Simulation summary

| formula | symmetry | method | formation energy [eV per atom] |
|---|---|---|---|
| ScTa2Zn6 | P6/mmm | TM | -0.10 |